First-principles data

| Crystal | System | Method | Remark | Result |
|---|---|---|---|---|
| In-Ga-Zn oxide (amorphous, 2:3:1 metal atomic ratio) | O atom (neighbours Ga at 2.01 Å (which has 4 O), Zn at 2.07 Å (4 O), In at 2.18 Å (4 O), In at 2.25 Å (6 O); 1.93 Å from the defect) at an O vacancy with one H 4.2 Å away (charge -1; as H on metal; the missing O was bonded to 2 In and 2 Ga; the metals nearest to the vacant site are In at 1.6 Å, Zn at 1.8 Å, Ga at 1.9 Å, Ga at 3.1 Å and Ga at 3.6 Å) | r2SCAN | not checked against measurements; a learned potential made the glass; it may ionize in a larger cell; metals trap two of the electrons, and in HSE06 such forms are almost never as stable as charge +1; without the cell's charged background, about 0.2 eV higher per unit of positive charge; with the core hole its sign may differ | initial-state oxygen 1s core-electron binding energy minus its mean value in the film without defects -0.55 eV; O 1s binding energy shift in the initial-state approximation, relative to the same atom without the defect -0.79 eV |
| amorphous Ga-Zn oxide (Ga:Zn = 1:5) | O atom (bonded to 4 Zn; 2.76 Å from the defect) at interstitial H (charge -1; as H on metal; nearest metals Zn at 1.7 Å, Zn at 1.7 Å, Zn at 2.2 Å, Zn at 2.8 Å and Zn at 3.4 Å) | r2SCAN | not checked against measurements; a learned potential made the glass; usually not the lowest form at this charge; without the cell's charged background, about 0.2 eV higher per unit of positive charge; with the core hole its sign may differ | initial-state oxygen 1s core-electron binding energy minus its mean value in the film without defects -0.44 eV; O 1s binding energy shift in the initial-state approximation, relative to the same atom without the defect -0.34 eV |
| In-Zn-O in the amorphous phase (In:Zn at. ratio 5:1) | O atom (neighbours In at 2.10 Å (which has 5 O), In at 2.17 Å (6 O), In at 2.24 Å (6 O), In at 2.26 Å (6 O)), quenched structure 4, no defects | r2SCAN | not checked against measurements; a learned potential made the glass | initial-state oxygen 1s core-electron binding energy minus its mean value in the film without defects 0.00 eV |
| In-Ga-Zn oxide (amorphous, 1:3:6 metal atomic ratio) | O atom (bonded to 2 Ga and 2 Zn; 3.67 Å from the defect) at interstitial H (charge -1; as a hydroxyl; nearest metals Ga at 2.5 Å, Zn at 2.5 Å, In at 3.0 Å, In at 3.0 Å and Ga at 3.0 Å) | r2SCAN | not checked against measurements; a learned potential made the glass; it may ionize in a larger cell; metals trap two of the electrons, and in HSE06 such forms are almost never as stable as charge +1; without the cell's charged background, about 0.2 eV higher per unit of positive charge; with the core hole its sign may differ | initial-state oxygen 1s core-electron binding energy minus its mean value in the film without defects 0.83 eV; O 1s binding energy shift in the initial-state approximation, relative to the same atom without the defect -0.32 eV |
| In-Ga-Zn oxide (amorphous, 1:4:1 metal atomic ratio) | O atom (bonded to 3 Ga; 2.28 Å from the defect) at an O vacancy holding two H (charge +2; as one H on metal and a hydroxyl; the missing O was bonded to 1 In, 1 Ga and 1 Zn; nearest metals Ga at 2.1 Å, Zn at 2.2 Å, In at 2.7 Å, Ga at 2.8 Å and Zn at 3.1 Å) | r2SCAN | not checked against measurements; a learned potential made the glass; without the cell's charged background, about 0.2 eV higher per unit of positive charge; with the core hole its sign may differ | initial-state oxygen 1s core-electron binding energy minus its mean value in the film without defects 0.57 eV; O 1s binding energy shift in the initial-state approximation, relative to the same atom without the defect 0.19 eV |